PET-OMat-S (machine-learned potential) gives Pb3S2Se2Sn [P4/mmm, No. 123] a cell volume per atom of 28.1 Å³ per atom. PET-OMat-S (machine-learned potential) gives MnFe3Co [Imm2] a formation enthalpy of 0.06 eV atom⁻¹. r²SCAN gives a neutral Zr vacancy (13-fold site) in Zr6RuTe2 [P31m] (27-atom cell) a density of states within about 0.4 eV of the Fermi energy of 0.789 states/eV per atom. SevenNet-0 (machine-learned potential) predicts that calcium copper arsenide (CaCuAs) [P-6m2, No. 187] has a G_Hill of 24.65 GPa, a Hill-averaged Young's modulus of 65.80 GPa, an elastic modulus C11 of 133.7 GPa, an elastic modulus C12 of 75.28 GPa, an elastic modulus C13 of 35.17 GPa and an elastic modulus C33 of 78.71 GPa. r2SCAN+rVV10+SOC predicts that gold incorporated on the copper sublattice in intermetallic LaYCu2 [Fm-3m, No. 225] (1 in 16) has a density of states within about 0.4 eV of the Fermi energy of 0.744 states/eV per atom. r²SCAN predicts that a (100)-oriented C2SiTi surface [P-4m2, No. 115] (11.1 Å film) has an average nearest-neighbor distance ⟨d_NN⟩ of 1.907 Å, a film thickness t from the outermost nuclear positions of 9.720 Å and a shortest interatomic distance d_min of 1.807 Å. r²SCAN predicts that a neutral C vacancy in Sc8C3NS3 [R-3m] (30-atom cell) has a mean outward relaxation of the nearest neighbours around the defect of 0.089 Å and a maximum host-atom displacement of 0.094 Å. rev-vdW-DF2 gives a (100) film of La2Pd2Ge (about 11 Å thick (on the ordered crystal's own axes), with Y for the outermost La) a density of states within about 0.2 eV of the Fermi energy of 0.582 states/eV per atom.